Calculated properties

[GGA-PBEsol] CaRhAsF [P4/nmm] (remark: without LO-TO splitting): highest-frequency Γ mode without LO–TO splitting = 299 cm^-1
[GGA-PBEsol] VPd [P4/mmm] (remark: without LO-TO splitting): highest-frequency Γ mode without LO–TO splitting = 239 cm^-1
[SevenNet-0 (machine-learned potential)] Hf6GaP2 [P-62m] (remark: without LO-TO splitting): highest-frequency Γ mode without LO–TO splitting = 287 cm^-1
[GGA-PBEsol] Ti2Cr2CN3 [R-3m] (remark: without LO-TO splitting): highest-frequency Γ mode without LO–TO splitting = 654 cm^-1